Simulation summary

| crystal | system | functional | remark | log10 of the Eyring rate constant per bond (s⁻¹) at 80 °C and 1 M etchant |
|---|---|---|---|---|
| aqueous-phase Si–N bond breaking by HF in silicon nitride modeled by the Si(OH)F2-NHSiH3 cluster | microsolvated by 3 extra waters, 1 mol/L etchant, associative route | LC-ωPBE-D3(BJ)/SMD//B3LYP-D4 | this method missed its lab check; the change with temperature is unreliable; ωB97M-V's Si-N barriers are far below those from measured etch rates | 5.9 |
| the aqueous cleavage of the Si-N bond of SiH-NH at a corner of the cage Si4(NH)6, whose other corners bear H (a cluster model of silicon nitride) by HF2⁻ | 3 further explicit waters, etchant at 1 mol/L, associative path | PBE0-D3(BJ)/SMD//B3LYP-D4 | this method missed its lab check; the change with temperature is unreliable; ωB97M-V's Si-N barriers are far below those from measured etch rates | 6.0 |